Computed values

According to r2SCAN+rVV10, AlNbO4 (No. 60) has a lowest optical-branch frequency at the BZ center (negative for an imaginary mode) of 95.68 cm-1.